cubic GaSb, Ga-site C, 1 in 16 by HSE => theoretical energy separation between the highest filled and lowest empty states 0.000 eV
F6Mn2Sr (P-31m), neutral interstitial F, 27-atom cell by HSE (remark: doubtful: the k-mesh, or the interpolation on it, may be too coarse) => theoretical energy separation between the highest filled and lowest empty states 0.090 eV
CSe3Ta3, sheet by HSE => theoretical energy separation between the highest filled and lowest empty states 0.119 eV
HgSSn (P-1) by HSE => theoretical energy separation between the highest filled and lowest empty states 0.000 eV